transition-state theory with Eckart tunneling on PW6B95-D3(BJ)//ωB97X-D3(BJ) run on protonolysis reaction Ta(NH2)Br4(g) + NH3(g) → Ta(NH2)2Br3(g) + HBr(g) (remark: the same calculation in ωB97M-V missed its lab check on rates) finished: log10 of the high-pressure-limit rate constant (cm³ molecule⁻¹ s⁻¹) at 100 °C = -19.1, log10 of the high-pressure-limit rate constant (cm³ molecule⁻¹ s⁻¹) at 200 °C = -17.9, log10 of the high-pressure-limit rate constant (cm³ molecule⁻¹ s⁻¹) at 300 °C = -17.1, log10 of the high-pressure-limit rate constant (cm³ molecule⁻¹ s⁻¹) at 400 °C = -16.6
transition-state theory with Eckart tunneling on r²SCAN-D4//ωB97X-D3(BJ) run on gas-phase metathesis of Mo(CH2CHCH2)4 with SiH3N(CH3)2 yielding Mo(CH2CHCH2)3(N(CH3)2) and SiH3CH2CHCH2 (remark: not checked against measurements; part of the path wasn't followed, so the barrier may be higher) finished: log10 of the high-pressure-limit rate constant (cm³ molecule⁻¹ s⁻¹) at 100 °C = -45.8, log10 of the high-pressure-limit rate constant (cm³ molecule⁻¹ s⁻¹) at 200 °C = -39.5, log10 of the high-pressure-limit rate constant (cm³ molecule⁻¹ s⁻¹) at 300 °C = -35.4, log10 of the high-pressure-limit rate constant (cm³ molecule⁻¹ s⁻¹) at 400 °C = -32.5
transition-state theory with Eckart tunneling on ωB97M-V//ωB97X-D3(BJ) run on gas-phase ligand exchange between MoI4 and SiH(CH3)3 to form MoHI3 and SiI(CH3)3 (remark: not checked against measurements) finished: log10 of the high-pressure-limit rate constant (cm³ molecule⁻¹ s⁻¹) at 100 °C = -24.9, log10 of the high-pressure-limit rate constant (cm³ molecule⁻¹ s⁻¹) at 200 °C = -22.7, log10 of the high-pressure-limit rate constant (cm³ molecule⁻¹ s⁻¹) at 300 °C = -21.3, log10 of the high-pressure-limit rate constant (cm³ molecule⁻¹ s⁻¹) at 400 °C = -20.3
transition-state theory with Eckart tunneling on PBE0-D3(BJ)//ωB97X-D3(BJ) run on the gas-phase protolysis Ga(CH3)3 + (CH3)2NNH2 → Ga(CH3N(CH3)NH)(CH3)2 + CH4 (remark: the same calculation in ωB97M-V missed its lab check on rates) finished: log10 of the high-pressure-limit rate constant (cm³ molecule⁻¹ s⁻¹) at 100 °C = -21.5, log10 of the high-pressure-limit rate constant (cm³ molecule⁻¹ s⁻¹) at 200 °C = -20.3, log10 of the high-pressure-limit rate constant (cm³ molecule⁻¹ s⁻¹) at 300 °C = -19.3, log10 of the high-pressure-limit rate constant (cm³ molecule⁻¹ s⁻¹) at 400 °C = -18.7
transition-state theory with Eckart tunneling on PW6B95-D3(BJ)//ωB97X-D3(BJ) run on protonolysis reaction Sn(CH3)3F(g) + HF(g) → Sn(CH3)2F2(g) + CH4(g) (remark: the same calculation in ωB97M-V missed its lab check on rates) finished: log10 of the high-pressure-limit rate constant (cm³ molecule⁻¹ s⁻¹) at 100 °C = -23.1, log10 of the high-pressure-limit rate constant (cm³ molecule⁻¹ s⁻¹) at 200 °C = -21.0, log10 of the high-pressure-limit rate constant (cm³ molecule⁻¹ s⁻¹) at 300 °C = -19.6, log10 of the high-pressure-limit rate constant (cm³ molecule⁻¹ s⁻¹) at 400 °C = -18.6
transition-state theory with Eckart tunneling on r²SCAN-D4//ωB97X-D3(BJ) run on the gas-phase ligand exchange SiH2(CH3)2 + SiH4 → SiH3CH3 + SiH3CH3 (remark: not checked against measurements) finished: log10 of the high-pressure-limit rate constant (cm³ molecule⁻¹ s⁻¹) at 100 °C = -52.7, log10 of the high-pressure-limit rate constant (cm³ molecule⁻¹ s⁻¹) at 200 °C = -44.4, log10 of the high-pressure-limit rate constant (cm³ molecule⁻¹ s⁻¹) at 300 °C = -38.9, log10 of the high-pressure-limit rate constant (cm³ molecule⁻¹ s⁻¹) at 400 °C = -35.1
transition-state theory with Eckart tunneling on CCSD(T)//ωB97X-D3(BJ) run on gas-phase ligand exchange between CrO2Cl2 and SiH2Cl2 to form CrH(O)2Cl and SiHCl3 (remark: not checked against measurements; its basis overbinds saddles with such heavy atoms, so the barrier is probably too low) finished: log10 of the high-pressure-limit rate constant (cm³ molecule⁻¹ s⁻¹) at 100 °C = -28.6, log10 of the high-pressure-limit rate constant (cm³ molecule⁻¹ s⁻¹) at 200 °C = -25.7, log10 of the high-pressure-limit rate constant (cm³ molecule⁻¹ s⁻¹) at 300 °C = -23.8, log10 of the high-pressure-limit rate constant (cm³ molecule⁻¹ s⁻¹) at 400 °C = -22.5
transition-state theory with Eckart tunneling on ωB97M-V//ωB97X-D3(BJ) run on protonolysis reaction Mo(NH2)F5(g) + NH3(g) → Mo(NH2)2F4(g) + HF(g) (remark: this method missed its lab check on rates) finished: log10 of the high-pressure-limit rate constant (cm³ molecule⁻¹ s⁻¹) at 100 °C = -20.1, log10 of the high-pressure-limit rate constant (cm³ molecule⁻¹ s⁻¹) at 200 °C = -18.9, log10 of the high-pressure-limit rate constant (cm³ molecule⁻¹ s⁻¹) at 300 °C = -18.0, log10 of the high-pressure-limit rate constant (cm³ molecule⁻¹ s⁻¹) at 400 °C = -17.4
transition-state theory with Eckart tunneling on CCSD(T)//ωB97X-D3(BJ) run on vapor-phase HF addition to RuO4 producing RuO3(OH)F (remark: not checked against measurements; may be far slower at low pressure; its basis overbinds saddles with such heavy atoms, so the barrier is probably too low) finished: log10 of the high-pressure-limit rate constant (cm³ molecule⁻¹ s⁻¹) at 100 °C = -27.8, log10 of the high-pressure-limit rate constant (cm³ molecule⁻¹ s⁻¹) at 200 °C = -24.6, log10 of the high-pressure-limit rate constant (cm³ molecule⁻¹ s⁻¹) at 300 °C = -22.5, log10 of the high-pressure-limit rate constant (cm³ molecule⁻¹ s⁻¹) at 400 °C = -20.9
transition-state theory with Eckart tunneling on ωB97M-V//ωB97X-D3(BJ) run on the gas-phase protolysis Pt(MeCp)(CH3)3 + (CH3)3CNH2 → Pt((CH3)3CNH)(MeCp)(CH3)2 + CH4 (remark: this method missed its lab check on rates) finished: log10 of the high-pressure-limit rate constant (cm³ molecule⁻¹ s⁻¹) at 100 °C = -42.7, log10 of the high-pressure-limit rate constant (cm³ molecule⁻¹ s⁻¹) at 200 °C = -37.2, log10 of the high-pressure-limit rate constant (cm³ molecule⁻¹ s⁻¹) at 300 °C = -33.6, log10 of the high-pressure-limit rate constant (cm³ molecule⁻¹ s⁻¹) at 400 °C = -30.9
transition-state theory with Eckart tunneling on CCSD(T)//ωB97X-D3(BJ) run on vapor-phase N2H4 addition to OsO4 producing OsO3(NH2NH)(OH) (remark: not checked against measurements; part of the path wasn't followed, so the barrier may be higher; may be far slower at low pressure; its basis overbinds saddles with such heavy atoms, so the barrier is probably too low) finished: log10 of the high-pressure-limit rate constant (cm³ molecule⁻¹ s⁻¹) at 100 °C = -27.2, log10 of the high-pressure-limit rate constant (cm³ molecule⁻¹ s⁻¹) at 200 °C = -24.4, log10 of the high-pressure-limit rate constant (cm³ molecule⁻¹ s⁻¹) at 300 °C = -22.5, log10 of the high-pressure-limit rate constant (cm³ molecule⁻¹ s⁻¹) at 400 °C = -21.1
transition-state theory with Eckart tunneling on PBE0-D3(BJ)//ωB97X-D3(BJ) run on protonolysis reaction SnCl4(g) + H2O2(g) → Sn(OOH)Cl3(g) + HCl(g) (remark: the same calculation in ωB97M-V missed its lab check on rates) finished: log10 of the high-pressure-limit rate constant (cm³ molecule⁻¹ s⁻¹) at 100 °C = -22.3, log10 of the high-pressure-limit rate constant (cm³ molecule⁻¹ s⁻¹) at 200 °C = -20.4, log10 of the high-pressure-limit rate constant (cm³ molecule⁻¹ s⁻¹) at 300 °C = -19.2, log10 of the high-pressure-limit rate constant (cm³ molecule⁻¹ s⁻¹) at 400 °C = -18.3